Calculated properties

Formula  Space group  System  Functional  Calculated band gap [eV]
Sr₃Mg₂Zn₇ (100) surface  C2/m, monoclinic  t_film = 9.3 Å  PBEsol  0.0
AgTeF₆  Fm3̄m, cubic  -  r2SCAN  0.0
Ga₈Sn  I4/mmm, tetragonal  -  rVV10  0.0
Mg₈SiSn₃  -  (111) thin film, around 12 Å in thickness  HLE16  0.4
SrPdAuSi₂  I4̄m2, tetragonal  -  HISS  0.0
BaMgF₄  -  (010) thin film, ~7 Å thick, outermost F replaced by Cl  LDA  2.8
Y₂Cr₂CSi₂  C2/m, monoclinic  -  r²SCAN+rVV10  0.0
ScMo₂Al₄ (101) surface  I4/mmm, tetragonal  t_film = 8.2 Å  SG4  0.0
MoCoGa (110) surface  F4̄3m, cubic  t_film = 5.9 Å  mBEEF  0.0
HfTaCN  P3m1, trigonal  -  HSE06  0.0
Hf₄GeSi (101) surface  P4/mcc, tetragonal  t_film = 8.1 Å  HSE06  0.0
Ag₄Cu (001) surface  Cmcm, orthorhombic  t_film = 6.0 Å  SOGGA  0.0